Simulation summary

Compound  Space group  Case  Functional  Remark  Result
reaction Al(dmap)I2* → AlI2* + dmap* on Al/Cu-terminated θ-CuAl2(101)  -  dmap: 1-dimethylamino-2-propoxide  r2SCAN+rVV10//rev-vdW-DF2  the same calculation in rev-vdW-DF2 missed its lab check; an earlier saddle may be higher  activation barrier relative to the adsorbed reactant 1.07 eV; apparent activation energy relative to the gas-phase reactant -0.62 eV
initially bare Si(100), with buckled dimers (p(2×2)), after adding 13.5 F per nm²  -  one impact of a neutral 15 eV Ar atom, incident along the normal, aimed at a point 0.1 Å from the middle of the widest gap between the top atoms, on a line that passes 1.44 Å from F 0.5 Å below the top and 0.89 Å from Si 3.5 Å below the top, slab at 0 K, depths below the host's highest atom, negative above it  r2SCAN molecular dynamics  one trajectory, not a mean  E<sub>k</sub>(projectile) at t = 51.2 fs 8.75 eV; E<sub>k</sub>(projectile) at t = 62.1 fs 4.78 eV; E<sub>k</sub>(projectile) at t = 67.8 fs 2.56 eV; E<sub>k</sub>(projectile) at t = 94.8 fs 0.33 eV; E<sub>k</sub>(projectile) at t = 184.8 fs 1.49 eV; E<sub>k</sub>(projectile) at t = 247.8 fs 2.22 eV
Si<sub>3</sub>N<sub>4</sub> on polar-face GaN  -  interstitial H (charge +1; 1.9 Å into the amorphous Si3N4 from the interface at the N face (000-1) of GaN; nearest its centre are H at 0.0 Å, N at 1.0 Å and H at 1.7 Å) in a stack  PBEsol on HSE06 geometries  atoms' shifts narrowly missed their lab check; one small model of the interface  defect-induced initial-state N 1s core-level shift for one atom 3.0 Å from the defect center 0.38 eV; defect-induced initial-state N 1s core-level shift for one atom 3.1 Å from the defect center -0.06 eV; defect-induced initial-state Si 2p core-level shift for one atom 3.1 Å from the defect center 0.39 eV; defect-induced initial-state N 1s core-level shift for one atom 3.3 Å from the defect center 0.28 eV; defect-induced chemical shift of the nitrogen 1s binding energy (initial state, one atom, 3rd highest value among 3 environments at 3.4 Å from the defect centre) -0.12 eV; defect-induced ΔE<sub>B</sub>(N 1s) (initial state, one atom 3.4 Å from the defect center, 2nd highest of 3 distinct values there) 0.31 eV
InAlP2 (P-4m2) with Be on 3.12% of the Al sites (3.4×10²⁰ cm⁻³)  -  ordered alloy, periodic array of neutral dopants, at the undoped r2SCAN lattice, no spin-orbit coupling  LAK on r2SCAN geometries  not checked against measurements  impurity scattering potential for holes (rms matrix element times cell volume) at q = 0.48 Å⁻¹ and 0.17 eV from the valence band edge 110 eV Å³
AuAl<sub>2</sub>  Fm-3m  vacancy-assisted chromium migration, Al-site substitutional–vacancy pair, vacancy also on the Al site  optB86b-vdW on r2SCAN geometries  not checked against measurements; activation energies built on it missed their lab check  activation energy for migration in three dimensions 1.04 eV; E<sub>saddle</sub>,max (solute hops) − E<sub>min</sub> (solute–vacancy pair) 1.08 eV
RuO<sub>4</sub> adsorbate on the clean (0001) surface of titanium  -  coverage 0.84 per nm², reacted: split into RuO (on Ti) and 3 × O (on Ti), 3 Ru-O bonds opened  rev-vdW-DF2  the same calculation in r2SCAN+rVV10 missed its lab check; the program warned about an electronic state; other products may be lower  reactive chemisorption energy, gas-phase reference (negative = exothermic) -19.04 eV
amorphous In-Ga-Zn oxide (In:Ga:Zn = 2:3:1)  -  In atom (bonded to 6 O; to 4 O without the defect; 2.61 Å from the defect) at interstitial H (charge +1; as a hydroxyl; nearest metals Ga at 2.5 Å, In at 2.6 Å, Zn at 2.7 Å, In at 2.8 Å and Ga at 2.8 Å)  HSE06 on r2SCAN geometries  such values missed their lab check, which had only other elements; a learned potential made the glass  C_Q(¹¹⁵In) -280 MHz
amorphous In-Ga-Zn oxide (In:Ga:Zn = 10:1:1)  -  O atom (bonded to 3 In and 1 Ga; 2.80 Å from the defect) at an O vacancy with one H 3.3 Å away (charge -1; as H on metal; the missing O was bonded to 2 Ga and 1 Zn; the metals nearest to the vacant site are Ga at 1.6 Å, In at 2.0 Å, Ga at 2.2 Å, Zn at 3.3 Å and In at 3.7 Å)  DFT-r2SCAN  not checked against measurements; a learned potential made the glass; it may ionize in a larger cell; metals trap two of the electrons, and in HSE06 such forms are almost never as stable as charge +1; includes a lasting rearrangement of the glass; without the cell's charged background, about 0.2 eV higher per unit of positive charge; with the core hole its sign may differ  initial-state O 1s binding energy relative to the average for oxygen in the defect-free film 0.19 eV; O 1s BE shift (initial state only, same atom, defective minus pristine) -0.19 eV
c-BAs  -  cadmium atom occupying a boron lattice site, using elemental reference phases for the atomic chemical potentials  rev-vdW-DF2 with HSE06 band edges  not converged with the cell's size; not checked against measurements  defect formation energy at mid-gap 3.61 eV; preferred defect charge q with the electron chemical potential at mid-gap -1 e
an O vacancy with added S near the interface of amorphous Al2O3 on β-Ga2O3(-201)  -  1.1 Å into the amorphous Al2O3 from interface 1  DFT-HSE06  one site in one model; a metastable level; this method missed its lab check  (+1/0) trap energy level above the β-Ga<sub>2</sub>O<sub>3</sub> valence band (E<sub>T</sub> − E<sub>V</sub>) 1.62 eV
low-density a-InGaZnO<sub>4</sub> (5.53 g/cm³) with interstitial F  -  mean across sites  HISS  a learned potential made the glass; not checked against measurements; a lower hop is often missed; one hop doesn't show how mobile it is  minimum F jump barrier, charge state -1 1.18 eV
2H-WSe2 (P63/mmc) with S on 2.08% of the Se sites (6.7×10²⁰ cm⁻³)  -  bulk layered crystal, periodic array of neutral dopants, at the undoped r2SCAN+rVV10 lattice, site symmetry 3m  r2SCAN+rVV10  not checked against measurements  average S nearest-neighbor distance 2.411 angstrom; off-site displacement of the sulfur atom 0.17 angstrom; avg. NN bond length of the replaced host atom (undoped) 2.533 angstrom
transition state for diffusion of Si into the N-terminated ε-TaN(10-11) surface  -  1.2 Si atoms/nm², between the most stable surface site and the most stable site 2.15–4.3 Å below the surface  rev-vdW-DF2  the saddle leads to a state with a displaced host atom  Si vibrational frequency (lower of two transverse modes, frozen lattice) 419 cm^-1; wavenumber ν̃ of the higher of two localised Si modes across the path in a static lattice 600 cm^-1
H-capped diamond(111), each top C atom bonded to exactly one H  -  ordered monolayer of the alkyne C14H26 (C-H* + R-C≡CH → C-CH=CHR*, R = dodecyl), surface density 3.65 molecules per nm², 1 in each cell  rev-vdW-DF2  not checked against measurements  average reaction energy per adsorbate (uncoated surface and gas as reference, negative = favourable) -2.13 eV; area-normalised energy of reaction between the uncoated substrate and the vapour (negative when exothermic) -7.8 eV/nm²
clean W(100) surface after uptake of 30.0 F atoms/nm²  -  removal of one surface atom as WF4(g), 0.80 nm² slab cell  r2SCAN+rVV10  not checked against measurements; a rebuilt layer, which a real surface needn't reach; an upper bound; r2SCAN+rVV10's magnetism here may be an artefact  lowest-energy removal cost among the sites examined, any ligands taken off the surface 3.98 eV
4H-SiC  -  phosphorus atom occupying a carbon lattice site complexed with a scandium atom occupying a silicon lattice site, 4H polytype, charge +1, spin 1/2, on the quasi-cubic site of C and the quasi-cubic site of Si, about Cs symmetry, nucleus: Si with 4 C at 1.87 to 1.89 Å, 4.48 Å from the atom with the most spin, mean of 2 alike  DD-PBE0 on HSE06 geometries  -  net unpaired spin inside the atomic Voronoi polyhedron 0.011 electrons